Calculated properties

Task: estimate the B3PW91 result for BaLi2SiO4 in I-42m ((100) in-plane biaxial strain of +2%, no out-of-plane cell relaxation).
Answer: strong optical absorption onset E_onset at 10 μm⁻¹ 7.702 eV, reflectivity R(λ = 589 nm) 6.459 %, n at 589 nm 1.681, imaginary part of the refractive index at 589 nm 0.000, n at 193 nm 1.906 and imaginary part of the refractive index at 193 nm 0.000